Simulation summary

a dielectric-dependent hybrid + SOC gives the strontium stannate/CaZr$_{x}$Sn$_{1-x}$O$_{3}$ (x = 0.25) interface on a (001) SrSnO$_{3}$ substrate a VBO (first layer − the second layer) of 0.080 eV, a computed band gap of the first layer of 4.281 eV and a computed band gap of the second layer of 5.450 eV.
dielectric-dependent PBE0 predicts that an a-Ta$_{0.6}$Si$_{0.4}$O$_{2.3}$ gate dielectric on gallium nitride (remark: a learned potential made the glass) has a computed E$_{g}$,ins of 6.379 eV.
r2SCAN predicts that IrSn$_{2}$/AlGaAs$_{2}$(110) has a specific interfacial energy of 0.95 J/m².
r2SCAN with HSE06 band edges predicts that VP on GaN(000-1) (remark: this method failed its lab check) has an n-type SBH of 0.42 eV and a p-type SBH of 2.74 eV.